{"compound": "wurtzite gallium mononitride", "space_group": "#186", "system": "point defect Sb_Ga, charge +1, spin 1/2, about C3v symmetry, nucleus: Ga with 4 N at 1.93 to 1.97 Å, 5.16 Å from the atom with the most spin, mean of 3 alike", "method": "DD-PBE0 on HSE06 geometries", "CQ(⁶⁹Ga) [MHz]": 15.9, "spin density integrated over the atom's Voronoi cell [electrons]": 0.005}